Computed values

CGa₂S [R3m], [0001] axis strained by +2%, remaining dimensions unchanged by HSE06@PBE -> calculated band gap 1.80 eV
C₂Nb₄PS [P6̄m2], +1.2% isotropic strain within the (0001) plane by SCAN -> calculated band gap 0.00 eV